{"compound": "MgPdS2O8", "space_group": "P2_1/c", "method": "r2SCAN", "magnetic moment per atom [μB per atom]": 0.00}
{"compound": "AuBSe2", "space_group": "Ibam", "method": "r2SCAN+rVV10", "magnetic moment per atom [μB per atom]": 0.00}
{"compound": "HfCs2OSe2", "space_group": "Cmcm", "method": "r2SCAN+rVV10", "magnetic moment per atom [μB per atom]": 0.00}
{"compound": "Dy4Ge3S12", "space_group": "R3c", "method": "r2SCAN", "remark": "4f moments left out", "magnetic moment per atom [μB per atom]": 0.00}
{"compound": "Pb2HgO2F2", "space_group": "C2/m", "method": "r2SCAN+rVV10", "magnetic moment per atom [μB per atom]": 0.00}
{"compound": "SrSnGe (strontium tin germanide)", "space_group": "Cmcm", "method": "r2SCAN", "magnetic moment per atom [μB per atom]": 0.00}
{"compound": "InNa2O2F", "space_group": "Pmmn", "method": "r2SCAN", "magnetic moment per atom [μB per atom]": 0.00}
{"compound": "Pt5Sn2Bi4 intermetallic", "space_group": "R-3m", "method": "LDA", "magnetic moment per atom [μB per atom]": 0.00}
{"compound": "Si2SeCl2", "space_group": "Cmcm", "method": "r2SCAN+D4", "magnetic moment per atom [μB per atom]": 0.00}
{"compound": "Y8C6I9", "space_group": "C2/m", "method": "r2SCAN+rVV10", "magnetic moment per atom [μB per atom]": 0.00}
{"compound": "Li3Ga2 intermetallic", "space_group": "R-3m", "method": "r2SCAN", "magnetic moment per atom [μB per atom]": 0.00}
{"compound": "ZnNa2GeO4", "space_group": "Pc", "method": "r2SCAN+rVV10", "magnetic moment per atom [μB per atom]": 0.00}